crystal  space group  system  theory  result
Fe2Ni9Sn  P4/mmm  -  DFT (r2SCAN)  E_f -0.11 eV atom⁻¹
MnBi2Na3Se6  P-1, No. 2  -  r2SCAN+rVV10  occupied Se 4p band center relative to the valence band maximum -2.27 eV
Ca2Ga3Si  Pmm2  -  DFT (r2SCAN)  DOS at EF 0.25 per eV per atom
Rb3Cl2F  Immm, No. 71  -  r2SCAN+rVV10  electron effective mass along b 0.44 m₀; electron effective mass along the c axis 0.46 m₀; effective electron mass in the a direction 0.47 m₀
NiGeAs  Pmn2_1, No. 31  -  DFT (r2SCAN)  magnitude of CQ(Ge) 45.2 MHz; highest ν_NQR(Ge) 7.28 MHz; As-site Vzz 14.4 ×10²¹ V/m²; EFG asymmetry (As) 0.39; magnitude of CQ(As) 108 MHz; highest ν_NQR(As) 55.3 MHz
Sb17S27  P1, No. 1  121Sb Mössbauer spectrum  r2SCAN+rVV10  average isomer shift relative to InSb -5.50 mm/s
Cd2MgO3  Cmc2_1, No. 36  -  DFT (r2SCAN)  elastic shear modulus 25.5 GPa; tensile modulus 71.0 GPa; Poisson's coefficient ν 0.39; calculated density 5.64 g/cm^3; bulk modulus under hydrostatic loading 109 GPa; universal anisotropy index A^U 0.21
Ti2ZrHf6  P6/mmm, No. 191  -  DFT (r2SCAN)  magnitude of CQ(Ti) 1.15 MHz; highest ν_NQR(Ti) 0.247 MHz
MnBa2O4  Pnma, No. 62  -  r2SCAN+U  hole effective mass along b 14 m₀; m*h,a 14 m₀
C13H20O5  P2_1, No. 4  -  hybrid DFT (HSE06)  computed direct band gap 6.42 eV; computed energy gap including spin-orbit interaction 6.39 eV
C8H10N2O4  P-1, No. 2  -  r2SCAN+rVV10 shifted to the HSE06 gap  static refractive index n(0) 1.71; ion-clamped dielectric constant 2.93; index of refraction at 589 nm 1.74; static electronic birefringence 0.332; birefringence (λ = 589 nm) 0.362; Abbe number 31
BaSr4U3O14  Cmce  -  r2SCAN + spin-orbit coupling  SOC-induced valence-band spin splitting 0.00 meV; spin-splitting parameter α of the valence band 0.00 eV Å; CB spin splitting 0.00 meV; spin-splitting coefficient α for conduction electrons 0.00 eV Å